First-principles data

the Bethe-Salpeter equation (on r2SCAN's bands) run on ClPSi (Pca21) finished: lowest singlet exciton binding energy from the Bethe–Salpeter equation = 0.517 eV, energy of the first bright exciton relative to the lowest singlet exciton = 167 meV, total oscillator strength f_tot of the first bright exciton = 2.45 per nm³, exciton singlet–triplet splitting = 190.6 meV
the Bethe-Salpeter equation (on r2SCAN's bands) run on CeKO6SbSr (R3) finished: lowest singlet exciton binding energy from the Bethe–Salpeter equation = 1.171 eV, energy of the first bright exciton relative to the lowest singlet exciton = 375 meV, total oscillator strength f_tot of the first bright exciton = 0.20 per nm³, exciton singlet–triplet splitting = 10.1 meV
the Bethe-Salpeter equation (on r2SCAN's bands) run on C2O6PbPd (P-1) finished: lowest singlet exciton binding energy from the Bethe–Salpeter equation = 2.404 eV, energy of the first bright exciton relative to the lowest singlet exciton = 1665 meV, total oscillator strength f_tot of the first bright exciton = 0.24 per nm³, oscillator strength f of the lowest-energy bright exciton, maximized over light polarization = 0.7 per nm³, exciton singlet–triplet splitting = 796.3 meV
the Bethe-Salpeter equation (on r2SCAN's bands) run on CaTaO2N (calcium tantalum oxynitride) (Cc) finished: lowest singlet exciton binding energy from the Bethe–Salpeter equation = 0.313 eV, energy of the first bright exciton relative to the lowest singlet exciton = 106 meV, total oscillator strength f_tot of the first bright exciton = 0.89 per nm³, oscillator strength f of the lowest-energy bright exciton, maximized over light polarization = 2.7 per nm³
the Bethe-Salpeter equation (on r2SCAN's bands) run on Cl4CuSc (I41/a) finished: lowest singlet exciton binding energy from the Bethe–Salpeter equation = 0.531 eV, energy of the first bright exciton relative to the lowest singlet exciton = 288 meV, total oscillator strength f_tot of the first bright exciton = 0.17 per nm³, oscillator strength f of the lowest-energy bright exciton, maximized over light polarization = 0.3 per nm³, exciton singlet–triplet splitting = 9.6 meV
the Bethe-Salpeter equation (on r2SCAN's bands) run on C4H2N2 (P-1) finished: lowest singlet exciton binding energy from the Bethe–Salpeter equation = 2.007 eV, lowest-exciton singlet-triplet energy gap ΔE_ST = 2131.0 meV
the Bethe-Salpeter equation (on r2SCAN's bands) run on Cl4O2SZr (P-1) finished: lowest singlet exciton binding energy from the Bethe–Salpeter equation = 1.644 eV, E(first bright exciton) − E(S_1) = 6 meV, total oscillator strength f_tot of the first bright exciton = 0.15 per nm³, oscillator strength f of the lowest-energy bright exciton, maximized over light polarization = 0.5 per nm³, exciton singlet–triplet splitting = 1085.6 meV
the Bethe-Salpeter equation (on r2SCAN's bands) run on BrCl5Lu2O (Cm) finished: lowest singlet exciton binding energy from the Bethe–Salpeter equation = 2.226 eV, exciton singlet–triplet splitting = 862.1 meV
the Bethe-Salpeter equation (on r2SCAN's bands) run on CaNH (calcium imide) (R3m) finished: lowest singlet exciton binding energy from the Bethe–Salpeter equation = 0.341 eV, energy of the first bright exciton relative to the lowest singlet exciton = 1 meV, energy of the first non-dark singlet exciton relative to the lowest singlet = 1 meV, total oscillator strength f_tot of the first bright exciton = 2.45 per nm³, oscillator strength f of the lowest-energy bright exciton, maximized over light polarization = 3.7 per nm³, exciton singlet–triplet splitting = 56.4 meV
the Bethe-Salpeter equation (on r2SCAN's bands) run on HgNbO3 (I4122), gap: HSE06 finished: lowest singlet exciton binding energy from the Bethe–Salpeter equation = 0.355 eV, energy of the first bright exciton relative to the lowest singlet exciton = 26 meV, energy of the first non-dark singlet exciton relative to the lowest singlet = 0.000 meV, total oscillator strength f_tot of the first bright exciton = 0.44 per nm³, oscillator strength f of the lowest-energy bright exciton, maximized over light polarization = 0.7 per nm³, exciton singlet–triplet splitting = 40.0 meV
the Bethe-Salpeter equation (on r2SCAN's bands) run on Ba3GeS4Se (R3m) finished: lowest singlet exciton binding energy from the Bethe–Salpeter equation = 0.314 eV, exciton singlet–triplet splitting = 140.6 meV
the Bethe-Salpeter equation (on r2SCAN's bands) run on B2Li2O5 (P21212), gap: G0W0 finished: lowest singlet exciton binding energy from the Bethe–Salpeter equation = 2.915 eV, energy of the first bright exciton relative to the lowest singlet exciton = 1088 meV, energy of the first non-dark singlet exciton relative to the lowest singlet = 0.000 meV, total oscillator strength f_tot of the first bright exciton = 0.27 per nm³, oscillator strength f of the lowest-energy bright exciton, maximized over light polarization = 0.8 per nm³, exciton singlet–triplet splitting = 1120.1 meV
the Bethe-Salpeter equation (on r2SCAN's bands) run on Cs5Au2Cl3 (P2/m) finished: lowest singlet exciton binding energy from the Bethe–Salpeter equation = 0.644 eV, energy of the first non-dark singlet exciton relative to the lowest singlet = 31 meV, exciton singlet–triplet splitting = 476.5 meV
the Bethe-Salpeter equation (on r2SCAN's bands) run on M-yttrium niobate, gap: G0W0 finished: lowest singlet exciton binding energy from the Bethe–Salpeter equation = 1.079 eV, energy of the first bright exciton relative to the lowest singlet exciton = 415 meV, energy of the first non-dark singlet exciton relative to the lowest singlet = 16 meV, total oscillator strength f_tot of the first bright exciton = 0.43 per nm³, oscillator strength f of the lowest-energy bright exciton, maximized over light polarization = 1.3 per nm³, exciton singlet–triplet splitting = 179.8 meV
the Bethe-Salpeter equation (on r2SCAN's bands) run on hexagonal lithium peroxide (P63/mmc), gap: G0W0 finished: lowest singlet exciton binding energy from the Bethe–Salpeter equation = 2.099 eV, energy of the first bright exciton relative to the lowest singlet exciton = 0.000 meV, energy of the first non-dark singlet exciton relative to the lowest singlet = 0.000 meV, total oscillator strength f_tot of the first bright exciton = 0.15 per nm³, oscillator strength f of the lowest-energy bright exciton, maximized over light polarization = 0.2 per nm³, exciton singlet–triplet splitting = 1059.6 meV
the Bethe-Salpeter equation (on r2SCAN's bands) run on clinopyroxene magnesium metagermanate (C2/c), gap: G0W0 finished: lowest singlet exciton binding energy from the Bethe–Salpeter equation = 0.557 eV, energy of the first bright exciton relative to the lowest singlet exciton = 0.000 meV, energy of the first non-dark singlet exciton relative to the lowest singlet = 0.000 meV, total oscillator strength f_tot of the first bright exciton = 0.43 per nm³, oscillator strength f of the lowest-energy bright exciton, maximized over light polarization = 1.3 per nm³
the Bethe-Salpeter equation (on r2SCAN's bands) run on Li3SbS3 (lithium thioantimonite) (R3c) finished: lowest singlet exciton binding energy from the Bethe–Salpeter equation = 0.522 eV, energy of the first bright exciton relative to the lowest singlet exciton = 141 meV, total oscillator strength f_tot of the first bright exciton = 0.90 per nm³, oscillator strength f of the lowest-energy bright exciton, maximized over light polarization = 2.7 per nm³, exciton singlet–triplet splitting = 305.3 meV
the Bethe-Salpeter equation (on r2SCAN's bands) run on Li4CdO3 (I-4m2) finished: lowest singlet exciton binding energy from the Bethe–Salpeter equation = 0.650 eV, energy of the first bright exciton relative to the lowest singlet exciton = 0.000 meV, total oscillator strength f_tot of the first bright exciton = 1.91 per nm³, oscillator strength f of the lowest-energy bright exciton, maximized over light polarization = 2.9 per nm³, exciton singlet–triplet splitting = 157.8 meV
the Bethe-Salpeter equation (on r2SCAN's bands) run on K2O3S2 (Pnma), gap: G0W0 finished: lowest singlet exciton binding energy from the Bethe–Salpeter equation = 2.331 eV, energy of the first non-dark singlet exciton relative to the lowest singlet = 1 meV, exciton singlet–triplet splitting = 810.7 meV
the Bethe-Salpeter equation (on r2SCAN's bands) run on CeClN (P4/nmm) finished: lowest singlet exciton binding energy from the Bethe–Salpeter equation = 0.456 eV, energy of the first bright exciton relative to the lowest singlet exciton = 0.000 meV, total oscillator strength f_tot of the first bright exciton = 0.70 per nm³, exciton singlet–triplet splitting = 145.5 meV
the Bethe-Salpeter equation (on r2SCAN's bands) run on As2MgO6 (P-31m) finished: lowest singlet exciton binding energy from the Bethe–Salpeter equation = 0.478 eV, energy of the first bright exciton relative to the lowest singlet exciton = 0.000 meV, total oscillator strength f_tot of the first bright exciton = 0.48 per nm³, oscillator strength f of the lowest-energy bright exciton, maximized over light polarization = 1.4 per nm³, exciton singlet–triplet splitting = 283.2 meV
the Bethe-Salpeter equation (on r2SCAN's bands) run on As3Hf2KO12 (R-3c), gap: G0W0 finished: lowest singlet exciton binding energy from the Bethe–Salpeter equation = 1.134 eV, energy of the first bright exciton relative to the lowest singlet exciton = 233 meV, energy of the first non-dark singlet exciton relative to the lowest singlet = 233 meV, total oscillator strength f_tot of the first bright exciton = 0.21 per nm³, oscillator strength f of the lowest-energy bright exciton, maximized over light polarization = 0.3 per nm³, exciton singlet–triplet splitting = 327.0 meV
the Bethe-Salpeter equation (on r2SCAN's bands) run on γ-tin(II) fluoride (P41212) finished: lowest singlet exciton binding energy from the Bethe–Salpeter equation = 0.799 eV, energy of the first bright exciton relative to the lowest singlet exciton = 38 meV, energy of the first non-dark singlet exciton relative to the lowest singlet = 38 meV, exciton singlet–triplet splitting = 995.8 meV
the Bethe-Salpeter equation (on r2SCAN's bands) run on KAgCrO4 (Cmcm) finished: lowest singlet exciton binding energy from the Bethe–Salpeter equation = 0.705 eV, energy of the first bright exciton relative to the lowest singlet exciton = 0.000 meV, energy of the first non-dark singlet exciton relative to the lowest singlet = 0.000 meV, total oscillator strength f_tot of the first bright exciton = 0.18 per nm³, oscillator strength f of the lowest-energy bright exciton, maximized over light polarization = 0.5 per nm³, exciton singlet–triplet splitting = 200.1 meV